Computed values

Q: What does r2SCAN give for monoclinic Li2CuAsO7C [P21/m]?
A: The copper 3d occupation number per atom is 9.1, the VBM-referenced center of mass of the occupied Cu 3d partial DOS is -2.74 eV, the carbon 2p occupation number per atom is 1.4, the VBM-referenced center of mass of the occupied C 2p partial DOS is -5.90 eV, the arsenic 4s occupation number per atom is 0.5 and the VBM-referenced center of mass of the occupied As 4s partial DOS is -9.05 eV.